Simulation summary

Compound  Symmetry  Case  Theory  Remark  Result  observed
3C-AlN  -  (001) biaxial strain, ε = -0.8%  PBEsol  -  strain energy per atom 1.211 meV per atom; average in-plane normal stress (+ tensile, − compressive) -2.257 GPa  -
CHf₂N  R3̄m  (0001) plane strained biaxially by +1%, remaining dimensions unchanged  PBEsol  -  mean nearest-neighbour distance 2.268 Å; shortest C–X distance (X in the first shell) 2.260 Å; longest C bond length in the first coordination shell 2.317 Å  -
GeSiW  Cm  -  PBEsol  -  E_form -0.22 eV/atom  -
NbO₈V₃  C222  -  SevenNet-l3i5 (machine-learned potential)  -  cell volume per atom 12.2 Å3/atom  -
O₆SnSr₂Zr  P4/mcc  -  rigid-ion Morse (force field)  -  cell volume per atom 13.8 Å3/atom  -
GaN₂Sc  P4̄m2  +4.5% strain applied along the [100] axis  revPBE  -  cell volume per atom 13.8 Å3/atom  -
BaO₆PbZr₂  I4mm  -  revTPSS  -  E_form -2.94 eV/atom  -
AlGa₂Sb₃  Imm2  -  HSE06@PBE  -  computed direct gap Eg,dir 1.127 eV  -
GaInSeTe  R3m  (0001) biaxial strain, ε = +1%  PBE+D4  -  strain energy per atom 1.388 meV per atom; average in-plane normal stress (+ tensile, − compressive) 0.754 GPa  -
GeSn  F222  -  r²SCAN  -  DOS near EF (about ±0.2 eV) 0.412 states/eV per atom  -
TeZn  P6₃mc  -  HSE06@PBE  -  computed direct gap Eg,dir 2.103 eV  TeZn (zinc blende, F-43m): band gap = 2.25 eV
AsBrFe₂  P6̄m2  -  rev-vdW-DF2  doubtful: it includes the strain energy of another functional's geometry  E_form 0.03 eV/atom  -